Q: What does TM give for MnFe₃Se₄F₄ (P3m1)?
A: The theoretical band gap is 0.00 eV.

Q: What does r²SCAN+SOC give for a neutral zirconium monovacancy in ZrTi₃C₂S₂ (P3m1) (32-atom cell, from the pure elements)?
A: The formation energy is 4.42 eV.

Task: estimate the GFN1-xTB (tight binding) result for substitutional arsenic on the titanium site in TiS₂ (I4₁/amd) (1 in 8).
Answer: theoretical gap between filled and empty levels 0.000 eV

Task: estimate the r²SCAN result for Nb substituting for Sc in wolframite-type ScTaO4 (P2/c) (1 in 4).
Answer: substitution energy 4.41 eV

Task: estimate the r²SCAN+D3(BJ) result for a neutral interstitial lithium atom in CsKSeF₆ (P312) (27-atom cell).
Answer: net spin moment of the cell 1 μB and largest spin moment on one atom 0.141 μB

Task: estimate the LAK result for ordered Hf₀.₂Zr₀.₈N (I4/mmm).
Answer: density of states within about 0.4 eV of the Fermi level 0.311 states/eV per atom

Task: estimate the GGA-PBEsol result for InSnSb (R3m).
Answer: elastic constant C33 64.90 GPa, elastic constant C44 26.06 GPa, Poisson's ratio (Hill average) 0.299, longitudinal speed of sound in a polycrystal 3.077 km/s, transverse speed of sound in a polycrystal 1.647 km/s and elastic Debye temperature 178.8 K

Task: estimate the r²SCAN result for CrRh₂Pt (P4/mmm).
Answer: density of states within about 0.4 eV of the Fermi level 1.056 states/eV per atom, spin polarisation near the Fermi level 32.80 % and largest spin moment on one atom 2.850 μB